Computed values

| Formula | Space group | Functional | Result |
|---|---|---|---|
| C₈H₂₂N₂O₇ | P2₁, monoclinic | r2SCAN+rVV10 | nearest neighbours (H–O) 0.97 Å; nearest neighbours (H–N) 1.01 Å; nearest neighbours (C–H) 1.09 Å; nearest neighbours (C–O) 1.24 Å |
| Pb₃Se₂I₂ | C2/m, monoclinic | r2SCAN+rVV10 | mean Bader charge (Pb) 0.97 e; mean Bader charge (Se) -0.92 e; mean Bader charge (I) -0.53 e |
| Fr5Rb3H8 | R-3m | r2SCAN+rVV10 | hole mass (in the ab plane) 0.81 m_e; hole mass (along c) 0.75 m_e |
| La₄PdIn intermetallic | F4̄3m, cubic | r²SCAN | log moment slope with log volume 0.35; hydrostatic bulk modulus 45.9 GPa |